DFT results

With r2SCAN+rVV10, we obtain for initially bare Au(111), after adsorbing 27.5 O per nm² (0.87 nm² cell) (remark: a rebuilt layer, which a real surface needn't reach; from a provisional projection) a ⟨ICOHP⟩ of O–Au bonds for an added O atom bound to 3 Au with at least one of them over 0.6 Å higher than itself of -2.93 eV and a bond order (ICOBI) averaged over the bonds from added O to its Au neighbours (3 bonded, one or more over 0.6 Å higher than the O) of 0.39.